A neutral Zn-on-Sn antisite defect in ZnGa₂SnN₄ [No. 82] (40-atom host supercell) was studied in DFT (LDA) (remark: doubtful: a missing or small moment may come from starting with too little spin, or none), where its total magnetic moment per cell equals 0.000 Bohr magnetons and its maximum local spin moment equals 0.000 Bohr magnetons.